Computed values

1. chalcopyrite copper thiogallate(110) slab, slab thickness = 7.6 Å: HSEsol electron affinity χ 3.73 eV
2. Y4Ti3NiO12 [P-1]: PBE (remark: not the ground state) computed band-gap energy 0.00 eV
3. Cs3Y3N2 [P-62m], carbon-on-nitrogen substitution, substitution level 1/6: PBE cell parameter a 7.061 Å, cell length c 7.429 Å, ⟨d⟩ from the doped site to its 3 NNs 2.316 Å, per-atom volume change ΔV/V0 0.806 %
4. B2 PdAl(110) slab [Pm-3m], slab thickness = 8.7 Å: PBEsol work function 4.87 eV
5. HfZrSe4 [C2/m], 2D sheet, layer number N = 1: HSE06@PBE computed lowest direct bandgap 1.248 eV
6. cubic double perovskite Ba2AgO6I, bromine-on-iodine substitution, substitution level 1/4: PBEsol (remark: doubtful) computed largest spacing between adjacent energy levels near the Fermi level 0.588 eV
7. ZrTiSi2(010) slab [P2_1/m], slab thickness = 3.7 Å: revPBE (remark: doubtful: it includes the strain energy of another functional's geometry) surface energy σ 1.68 J m-2
8. In2GaAlAsN3 [Pm]: MACE-MPA-0 (machine-learned potential) volume per atom 15.9 Å³ per atom
9. LiAg2Cd(110) slab [Fm-3m], slab thickness = 4.7 Å: PBE average nearest-neighbour interatomic distance 2.863 Å, slab thickness d between the centres of the outermost atoms 2.944 Å, shortest nearest-neighbor distance 2.860 Å
10. Sr2TiFeO6 [P4/mmm]: PBEsol DOS within ~0.4 eV of EF 0.171 states/eV per atom, spin polarization ratio near the Fermi energy -51.53 %, largest atomic spin magnetic moment 2.523 μB
11. Ti3F6Br5Cl [C2]: r²SCAN+D3(BJ)-ATM volume per atom 24.1 Å³ per atom
12. CoNiAl2(001) slab [P2_1], slab thickness = 13.7 Å: r2SCAN work function 4.52 eV